DFT results

Q: What does r2SCAN give for a (1 0 0)-oriented surface of LaAsF in No. 64?
A: The surface energy is 0.36 J/m2.

Q: What does r2SCAN give for a (1 0 1)-oriented surface of PtSi2 in No. 58?
A: The surface energy is 0.91 J/m2.